Simulation summary

compound	symmetry	functional	formation energy [eV/atom]
CsCdSb	P4/nmm, no. 129	r2SCAN+rVV10	-0.54
AlSbO4	Cmmm	r²SCAN	-2.31